{"formula": "IrF6 adsorbed on Ir(211) already carrying 3.7 B adatoms per square nanometre", "case": "periodic surface cell of 1.09 square nanometres", "xc": "rev-vdW-DF2", "shortest bond between an Ir atom of the adsorbate and an Ir atom of the surface [Å]": 2.78, "nearest surface Ir distance from adsorbate F [Å]": 2.09, "nearest surface B distance from adsorbate F [Å]": 1.41, "longest intra-adsorbate Ir-F bond length [Å]": 2.22}
{"formula": "IrF6 on Al/Ir-terminated IrAl(110) in the presence of preadsorbed CH3 (6.8 × 10¹⁴ cm⁻²)", "case": "periodic surface cell of 1.02 square nanometres", "xc": "rev-vdW-DF2", "remark": "an adsorbed state may be short-lived", "shortest bond between an Ir atom of the adsorbate and an Ir atom of the surface [Å]": 2.97, "nearest surface Al distance from adsorbate F [Å]": 1.79, "longest intra-adsorbate Ir-F bond length [Å]": 2.33}